DFT results

NiGeO3 in Pnma, temperature: 300
functional: HSE06
relative contribution of four-phonon processes to the scattering of heat-carrying modes at 300 K, from the Boltzmann transport equation with HSE06: 4.4 %
cutoff MFP giving half of the total lattice thermal conductivity at 300 K by the BTE with the HSE06 hybrid functional: 74.8 nm

NiCo2(AsO4)2 in C2/m, temperature: 300
functional: HSE06
relative contribution of four-phonon processes to the scattering of heat-carrying modes at 300 K, from the Boltzmann transport equation with HSE06: 3.6 %
cutoff MFP giving half of the total lattice thermal conductivity at 300 K by the BTE with the HSE06 hybrid functional: 39.1 nm

CuCrO2 (cuprous chromite) in P63/mmc, temperature: 300
functional: HSE06
relative contribution of four-phonon processes to the scattering of heat-carrying modes at 300 K, from the Boltzmann transport equation with HSE06: 9.6 %
cutoff MFP giving half of the total lattice thermal conductivity at 300 K by the BTE with the HSE06 hybrid functional: 186.5 nm

Gd2Ge2O7 in Fd-3m, temperature: 300
functional: HSE06
relative contribution of four-phonon processes to the scattering of heat-carrying modes at 300 K, from the Boltzmann transport equation with HSE06: 8.6 %
cutoff MFP giving half of the total lattice thermal conductivity at 300 K by the BTE with the HSE06 hybrid functional: 53.8 nm

MgMnO2 in R-3m, temperature: 300, grain: 20
functional: HSE06
relative contribution of four-phonon processes to the scattering of heat-carrying modes at 300 K, from the Boltzmann transport equation with HSE06: 10.2 %
cutoff MFP giving half of the total lattice thermal conductivity at 300 K by the BTE with the HSE06 hybrid functional: 23.3 nm

LaAgRu4O12 in C2/m, temperature: 300
functional: HSE06
relative contribution of four-phonon processes to the scattering of heat-carrying modes at 300 K, from the Boltzmann transport equation with HSE06: 13.3 %
cutoff MFP giving half of the total lattice thermal conductivity at 300 K by the BTE with the HSE06 hybrid functional: 7.6 nm

ZnCr(BO3)2 in R-3, temperature: 300
functional: HSE06
relative contribution of four-phonon processes to the scattering of heat-carrying modes at 300 K, from the Boltzmann transport equation with HSE06: 8.7 %
cutoff MFP giving half of the total lattice thermal conductivity at 300 K by the BTE with the HSE06 hybrid functional: 13.9 nm
ΔκL/κL from natural to isotopically pure composition (HSE06, 300 K): 2.0 %

SrPbLa2Ni2Ru2O12 in R3, temperature: 300
functional: HSE06
relative contribution of four-phonon processes to the scattering of heat-carrying modes at 300 K, from the Boltzmann transport equation with HSE06: 23.8 %
cutoff MFP giving half of the total lattice thermal conductivity at 300 K by the BTE with the HSE06 hybrid functional: 1.3 nm

CuPd3O4 in Cmmm, temperature: 300
functional: HSE06
relative contribution of four-phonon processes to the scattering of heat-carrying modes at 300 K, from the Boltzmann transport equation with HSE06: 6.4 %
cutoff MFP giving half of the total lattice thermal conductivity at 300 K by the BTE with the HSE06 hybrid functional: 205.1 nm
ΔκL/κL from natural to isotopically pure composition (HSE06, 300 K): 11.0 %

spinel MnIn2O4, temperature: 300
functional: HSE06
relative contribution of four-phonon processes to the scattering of heat-carrying modes at 300 K, from the Boltzmann transport equation with HSE06: 4.5 %
cutoff MFP giving half of the total lattice thermal conductivity at 300 K by the BTE with the HSE06 hybrid functional: 189.9 nm

BaTcO3 in Pm-3m, temperature: 300
functional: HSE06
relative contribution of four-phonon processes to the scattering of heat-carrying modes at 300 K, from the Boltzmann transport equation with HSE06: 4.8 %
cutoff MFP giving half of the total lattice thermal conductivity at 300 K by the BTE with the HSE06 hybrid functional: 23.0 nm